Simulation summary

At the PBE0-D3(BJ) level, the gas-phase reaction SnMe3(NMe2) → SnHMe3 + MeN=CH2 (remark: not checked against measurements) shows a reaction enthalpy at 298 K of 98.7 kJ/mol and a reaction entropy at 298 K and 1 bar of 157 J/(mol K).